First-principles data

When the complex formed by a nitrogen interstitial and gallium substituting for aluminum in wurtzite aluminum nitride (charge +1, spin 1, about Cs symmetry, nucleus: Al with 4 N at 1.84 to 1.88 Å, 2.62 Å from the atom with the most spin, mean of 2 alike) is calculated with PBEsol on HSE06 geometries, the ²⁷Al quadrupolar coupling constant is 12.3 MHz and the N↑ − N↓ in the atom's Voronoi cell is 0.032 electrons.
When the complex formed by an oxygen interstitial and yttrium substituting for aluminum in corundum (aluminum oxide) (charge -1, spin 1/2, about C1 symmetry, nucleus: Al with 6 O at 1.84 to 2.02 Å, 1.84 Å from the atom with the most spin) is calculated with HSE06 (remark: this charge is never the stable one), the ²⁷Al quadrupolar coupling constant is -5.17 MHz, the EFG asymmetry (Vxx − Vyy)/Vzz is 0.88, the N↑ − N↓ in the atom's Voronoi cell is -0.008 electrons, the site-projected net spin of s character (PAW sphere) is -0.002 electrons, the l = 1 component of the spin population in the atom's PAW sphere is -0.004 electrons and the d contribution to the site's PAW-sphere spin magnetisation is -0.001 electrons.